{"compound": "orthorhombic AlTaHf2C4", "space_group": "Pmmm", "method": "PET-OMAD-S (machine-learned potential)", "bulk modulus [GPa]": 240}